DFT results

Q: What does DFT-r2SCAN give for P at the Cu(111)/TiN(111) coincidence interface with Ti-terminated TiN (one impurity atom per 0.66 nm², near-coincidence match of 4:3 surface cells, in-plane rotation 30°, misfit accommodated by straining TiN -2.4% and -2.4%) (remark: not checked against measurements; an idealized interface, with no sites tried inside the TiN; the conductor would break within itself first)?
A: The E$_{seg}$,FS (solute, bulk Cu substitutional site to TiN fracture surface, negative if bound) is -2.12 eV.